Calculated properties

Crystal	Symmetry	Case	Method	Remark	Result
amorphous Ga-Zn mixed oxide with a molar Ga-to-Zn ratio of 1:1	-	O atom (bonded to 3 Ga at 1.84 to 1.99 Å), defect-free, quenched sample 7	r2SCAN with semicore states	such values missed their lab check; a learned potential made the glass	¹⁷O quadrupolar coupling constant C_Q 4.05 MHz
unmodified silver (111)	-	ordered monolayer of the alcohol C12H26O (R-OH → RO* + ½ H2, R = dodecyl), 4.63 molecules per nm², 1 per cell	rev-vdW-DF2	this kind of calculation missed its lab check; such tilts were far too large	tilt angle of the tails relative to the surface normal 37 °
hydrogenated amorphous silicon carbon nitride (SiCN:H) with 21 at.% H (model composition Si46N32C26H28)	-	reaction Si-N + H2 → Si-H + H-N of one molecule with one Si-N bond, at one 1.84 Å bond picked for a low product, with the attacked Si bonded to 1 N and 3 C, and the leaving N to 3 Si at angles of 84° and 132° to the bond, at the transition state	r2SCAN+rVV10	the glass is a bond-switching model	imaginary wavenumber ν̃‡ with the spectator glass atoms fixed 1211 cm⁻¹; d(Si–N) between the attacked and leaving atoms 2.19 Å; Si(attacked)–H(attacking, from the molecule) distance 1.78 Å; attacking hydrogen–transferred hydrogen separation 0.93 Å; distance between the leaving N and the transferred H 1.45 Å
gallium nitride (GaN)	-	(F_i–B_Ga) defect complex, charge 0, spin 1/2, about Cs symmetry, nucleus: Ga with 4 N at 1.90 to 1.94 Å, 1.9 Å from the atom with the most spin, mean of 2 alike	PBEsol on HSE06 geometries	-	CQ(⁶⁹Ga) -20.6 MHz; integrated spin magnetization in the atom's Voronoi volume -0.002 electrons
a single Mo adatom on Al(111) with Ru in a quarter of its top layer	-	-	r2SCAN+rVV10	this method missed its lab check on metal adatoms; functionals disagree on its spin; the added element's arrangement is assumed; one such structure, met by chance	ΔE_ads relative to the free atom, after incorporation into or rearrangement of the surface -4.052 eV
amorphous indium gallium zinc oxide with an atomic ratio of In:Ga:Zn = 2:3:1	-	O atom (neighbours Ga at 1.83 Å (which has 4 O), In at 2.07 Å (6 O), In at 2.21 Å (6 O)), defect-free, quenched sample 3, 1 eV broadening, energy scale calibrated to ZnO's measured peak	r2SCAN with a full core hole	not checked against measurements; a learned potential made the glass	O K-edge σ_abs at peak 1 of 3 0.80 Mb; O K-edge absorption cross section at the 2nd of 3 peaks 1.16 Mb; absolute height of the 3rd of 3 oxygen K-edge absorption peaks 0.35 Mb
Sn on Ga's site with added F near the interface of amorphous Al2O3 on amorphous InGaZnO4	-	0.6 Å into the amorphous InGaZnO4 from interface 1	TASK	one site in one model; one charge is only metastable; the passivant doesn't stay bonded at the defect; includes a wider rearrangement of the stack; involves a charge at which the stack's own anions bond to each other; its depth differs with its charge; the same calculation in HSE06 missed its lab check	(+2/0) charge transition level above the VBM of amorphous InGaZnO4 -1.12 eV
amorphous In-Ga mixed oxide with a molar In-to-Ga ratio of 2:1	-	O atom (bonded to 4 In; 3.00 Å from the defect) at interstitial H (charge -1; as H on metal; nearest metals Ga at 1.5 Å, In at 2.5 Å, Ga at 2.6 Å, Ga at 3.1 Å and In at 3.4 Å)	r2SCAN	such values missed their lab check; a learned potential made the glass; usually not the lowest form at this charge; includes a lasting rearrangement of the glass	¹⁷O quadrupolar coupling constant C_Q 3.14 MHz; quadrupolar asymmetry 0.01
monoclinic hafnium oxide	-	point defect Cu_i, charge +1, no free-carrier scattering, 1e20 defects/cm³, averaged over directions	r2SCAN + T-matrix and Boltzmann transport	this method missed its lab check on dopants that give free carriers; the defect's scattering is probably a little low; the host's anharmonic force constants fit less well than usual	lattice thermal conductivity at room temperature with defect scattering from force-constant changes only (defect mass neglected) 11.5 W/mK
α-AlF3(01-12) carrying one AlF3 adspecies	-	reaction Al(OiPr)3* → Al(OiPr)3(g) at the added Al atom (originally bonded to 5 F), 1.92 nm² cell	ωB97M-V//r2SCAN+rVV10	not checked against measurements	etch product desorption energy 4.94 eV
the gas-phase dissociation IrCp(vtms)(CO)⁻ → IrCp(CO)⁻ + SiMe3(vinyl)	-	vtms: vinyltrimethylsilane	ωB97M-V//ωB97X-D3(BJ)	not checked against measurements; the ion is at best metastable; a dipole-bound anion wouldn't show in this basis	energy of dissociation at 0 K 1.07 eV
w-AlN with 25% of the cation sites occupied by Mg and 25% by Zr (dopants in every other c-plane only)	-	stress-free, Al24Mg12Zr12N48 cell, uniform polarization reversal through the layered hexagonal structure	LDA	the same calculation in r2SCAN+rVV10 missed its lab check; real films switch at far lower fields	intrinsic Ec from the steepest slope of the path (forward) 7.4 MV/cm; Ec (intrinsic, max. path slope, backward) 7.4 MV/cm
Si(001) with an overlayer of HfO2	-	Si atom (bonded to 3 Si at 2.33 to 2.47 Å; 3.8 Å from the defect's centre; 4.3 Å into the Si from the interface) at a Si vacancy (charge 0; 4.6 Å into the Si from the interface) in a stack	PBEsol ΔSCF on HSE06 geometries	atoms' shifts narrowly missed their lab check; one small model of the interface; atoms move off their sites; the defect has rebonded away from its first site; the frozen core made Si's shifts 12% too large in test molecules	EB(Si 2p, with defect) − EB(Si 2p, same atom without defect) 0.37 eV; initial-state term of ΔEB(Si 2p) relative to the same atom in the defect-free model 0.61 eV; core-hole screening contribution to the Si 2p shift with respect to the same atom in the absence of the defect -0.24 eV
gallium on the arsenic site near the interface of Al2O3 on cation-terminated In0.5Ga0.5As(001)	-	5.0 Å into the In0.5Ga0.5As from interface 1, the upper cation-terminated (001) face of In0.5Ga0.5As against Al2O3, at a site bonded to 2 Ga + 2 In	HSE06	one site in one model; this method missed its lab check	Hubbard U of the defect level, U_eff, with q = -1 as the middle charge state 0.33 eV
germanium (Ge)	Fd-3m, no. 227	Si on Ge's site at the perfect screw dislocation, Burgers vector 1/2⟨110⟩, line along ⟨110⟩, core structure: glide set, reconstructed with a double period, one defect per 16.1 Å of line	r2SCAN	this method missed its lab check in Si	binding energy to the dislocation (positive = attractive) at a Fermi level 0.05 eV above the VBM 0.02 eV; binding energy to the dislocation (positive = attractive) at a Fermi level 0.15 eV above the VBM 0.02 eV
zircon-type ZrSiO4	-	(P_Si–N_O) defect complex, charge +1, spin 1/2, about Cs symmetry	r2SCAN on HSE06 geometries	-	total spin-up minus spin-down population of the N atoms 0.81 electrons; total spin-up minus spin-down population of the O atoms 0.20 electrons; total spin-up minus spin-down population of the P atoms 0.01 electrons; total spin-up minus spin-down population of the Si atoms 0.00 electrons; total spin-up minus spin-down population of the Zr atoms -0.02 electrons
clean NiSi(010) surface (indexed in Pnma with b as the shortest axis)	-	O atom (bonded to H and C, and to Si of the surface) of intact adsorbed tBuOH, coverage 0.89 per nm²	r2SCAN ΔSCF on r2SCAN+rVV10 geometries	not checked against measurements; the thin slab distorts; the surface is metastable, as it has a lower form	core-level O 1s binding-energy shift (relative to O bonded to H and C in gaseous tBuOH, after adding the adsorbate-free surface's work function) 0.12 eV; initial-state part of the O 1s shift (relative to O bonded to H and C in gaseous tBuOH, after adding the adsorbate-free surface's work function) 3.38 eV; final-state (screening) part of the O 1s shift (relative to O bonded to H and C in gaseous tBuOH, after adding the adsorbate-free surface's work function) -3.26 eV
single W adatom on one pseudomorphic layer of Ru grown on Pt(111)	-	-	transition-state theory on RPBE	not checked against measurements; the adatom is metastable, as it's lower once it enters or rearranges the surface; the added element's arrangement is assumed; the prefactor is assumed, and may be tenfold off	per-path rate constant for adatom exchange with a surface atom at 25 °C 3100 s⁻¹; per-path rate constant for adatom exchange with a surface atom at 100 °C 290000 s⁻¹; per-path rate constant for adatom exchange with a surface atom at 250 °C 5.5e+07 s⁻¹; per-path rate constant for adatom exchange with a surface atom at 400 °C 1.1e+09 s⁻¹
Si(100)-(2×1), with one H on each dimer atom	-	etch step (*Si)2(*SiH)Si• + PF5(g) → (*Si)2(*SiH)SiF + PF4(g) (the dangling bond taking F from PF5), 1.18 nm² cell	r2SCAN+rVV10	other bonds change too	μ⊥(TS) − μ⊥(initial surface) per cell, positive toward the vacuum -0.48 e Å; q_Hirshfeld(reacting Si, TS) 0.09 e; q_Hirshfeld(reacting P, TS) 0.45 e; q_Hirshfeld(reacting F, TS) -0.15 e
hydrogen interstitial defect in a-In-Hf-O, In/Hf = 5/1	-	155-atom sample no. 4	HISS + transition-state theory with r2SCAN prefactors	a learned potential made the glass; the activation energy is too high, to judge by measurements on In-Ga-Zn oxides	log10 of the defect diffusion coefficient in cm²/s for charge state +1 at 100 °C -20.5; log10 of the defect diffusion coefficient in cm²/s for charge state +1 at 200 °C -16.4; log10 of the defect diffusion coefficient in cm²/s for charge state +1 at 300 °C -13.7; log10 of the defect diffusion coefficient in cm²/s for charge state +1 at 400 °C -11.7
Fe on In's site near the interface of amorphous HfO2 on amorphous In3GaZn2O8	-	0.7 Å into the amorphous In3GaZn2O8 from interface 2, at a site bonded to 6 O	HSE06	one site in one model; one charge is only metastable; the glass itself may hold the carrier	(0/-1) charge transition level above the VBM of amorphous In3GaZn2O8 2.72 eV; CTL (0/-1) depth below the a-In3GaZn2O8 CBM -0.46 eV; (0/-1) charge transition level above the VBM of amorphous HfO2 2.71 eV; CTL (0/-1) depth below the a-HfO2 CBM 2.85 eV
unmodified iridium (111)	-	ordered monolayer of the thiol C2H6S (R-SH → RS* + ½ H2, R = ethyl), 4.49 molecules per nm², 2 per cell	optB88-vdW on rev-vdW-DF2 geometries	this kind of calculation missed its lab check; such changes were mostly too negative; noisy by about 0.05 eV	work function change upon coating -2.06 eV
the aqueous cleavage of the Si-O bond of Si(OSiH3)2F-OSiH3 (a cluster model of SiO2) by water (helped by acetic acid)	-	3 further explicit waters, etchant at 1 mol/L, associative path	LC-ωPBE-D3(BJ)/SMD//B3LYP-D4	this method missed its lab check; the change with temperature is unreliable	lg(k/s⁻¹) per bond from Eyring theory at 80 °C and c(etchant) = 1 mol/L 2.4
elementary step CH3CH(CH3)OH* → CH3CH(CH2)OH* + H* on Cl-covered Mo(110) with 8.0 preadsorbed Cl atoms per nm²	-	1.12 nm² cell	r2SCAN+rVV10//rev-vdW-DF2	the same calculation in rev-vdW-DF2 missed its lab check on clean surfaces' barriers; the barrier may be too high, as the path starts above the reactants' lowest state; the layer rearranges into a higher form than its reference, and a lower one may exist	apparent activation barrier, referenced to the gas-phase reactant 1.06 eV; ΔETS relative to the clean surface (gas-phase reference for both) 1.56 eV
zirconium carbide (ZrC)	Fm-3m, no. 225	Zn diffusion by exchange with a vacancy, on C's site, paired with a vacancy of C	r2SCAN	not checked against measurements	impurity–vacancy binding energy (positive if attractive) 0.10 eV
surface step AlH2(N(CH3)3)* → AlH(N(CH3)3)* + H* on the Al-terminated NiAl(100) surface	-	-	harmonic transition-state theory on RPBE//rev-vdW-DF2	-	log10 of the forward rate constant in s⁻¹ at 200 °C 10.6; log10 of the forward rate constant in s⁻¹ at 300 °C 11.1; log10 of the forward rate constant in s⁻¹ at 400 °C 11.4; log10 of the reverse rate constant in s⁻¹ at 300 °C, per site at unit coverages 8.4
hydroxylated (101) face of α-cristobalite SiO2 with 4.9 OH nm⁻² present as single silanols	-	band of the wag of CH2 bonded to C and Zn (mixed with the rock of CH3 bonded to C; one mode per cell) at the reacting site after the step O-SiMe3* + ZnEt2 → O-ZnEt* + SiMe3Et (earlier: SiMe3(NMe2) binds at O-H and loses NMe2 as HNMe2), 1.6 nm² cell	r2SCAN+rVV10	not checked against measurements; the product may have lower forms	infrared intensity per cell for polarization perpendicular to the surface 0.1 km/mol
Ge diffusion along the (11-22)[1-100] symmetric tilt grain boundary in hcp Ru	-	-	PBEsol	the same calculation in r2SCAN missed its lab check	Arrhenius activation energy for diffusion along [1-100], including any point-defect formation term 4.11 eV; Arrhenius activation energy for diffusion along [11-2-3], including any point-defect formation term 3.75 eV; activation energy difference relative to bulk diffusion, along the easiest direction -0.99 eV; segregation-corrected activation energy difference, Qgb + E_seg − Q_bulk (easiest direction) -1.37 eV
AlN(10-10), with one NH2 on each top Al and one H on each top N	-	band of the less bonded N-H stretch of hydrogen-bonded NH2 bonded to Al (one mode per cell) at the reacting site after the step N-H* + HfCl4 → N-HfCl3* + HCl, 0.9 nm² cell	PBEsol	the product may have lower forms	bond length averaged over the stretching bonds 1.021 Å
amorphous MgAl2O4	-	reaction Mg-O + HF → Mg-F + H-O of one molecule with one Mg-O bond, at one 1.96 Å bond picked for a low transition state, with the attacked Mg bonded to 5 O, and the leaving O to 2 Al and 1 Mg at angles of 109° and 133° to the bond	r2SCAN+rVV10	barely checked against measurements; a learned potential made the glass; other bonds change too; probably about 0.2 eV too low, to judge by coupled cluster on molecules; the search is unsure in glasses with a metal; the attacked bond doesn't fully break	relative TS energy ΔETS (w.r.t. the gas-phase reactant and guest-free glass) -0.37 eV
gaseous Si(vinyl)Cl	-	name: chloro(vinyl)silicon	binary-encounter-Bethe (BEB) theory on G0W0 levels//ωB97X-D3(BJ)	not checked against measurements	Maxwellian EII rate coefficient at kT_e = 2 eV 4.4e-16 m³/s; Maxwellian EII rate coefficient at kT_e = 3 eV 3.3e-15 m³/s; Maxwellian EII rate coefficient at kT_e = 5 eV 2e-14 m³/s; Maxwellian EII rate coefficient at kT_e = 10 eV 9.5e-14 m³/s
amorphous In-Zn mixed oxide with a molar In-to-Zn ratio of 1:1	-	O atom (bonded to 2 In and 2 Zn at 2.00 to 2.45 Å), defect-free, quenched sample 7	r2SCAN with semicore states	such values missed their lab check; a learned potential made the glass	¹⁷O quadrupolar coupling constant C_Q 5.25 MHz